Simulation summary

the gas-phase dissociation 4-MeC6H4NH2 → C7H7 (SMILES Cc1cc[c]cc1) + NH2 (parent molecule: 4-methylaniline) was studied in B2GP-PLYP-D3(BJ)//ωB97X-D3(BJ) (remark: not checked against measurements), where its BDE at 0 K equals 4.44 eV. Si on Hf's site next to a vacancy of O in HfZrO4 [Pc] (an ordered alloy, in its lowest form at each charge) was studied in DD-r2SCAN (remark: its two charges lie on unlike sites or axes; not checked against measurements), where its trap level E_t − E_v (2+/0) equals 4.62 eV, its linear pressure coefficient of ε(+2/0) − E_VBM equals 26 meV/GPa and its shift per unit pressure of the (+2/0) trap depth measured from the conduction band edge, E_C − E_T equals -12 meV/GPa.